| compound | space group | case | theory | magnetic ions' share of the states at the poorer edge of the gap by DMFT, taken as 0 if there is no gap or a wide band sets it [%] |
|---|---|---|---|---|
| ScMnAs | P-62m | double counting: fixed, kelvin: 600 | PBEsol+DMFT at 600 K with a fixed double counting | 0.0 |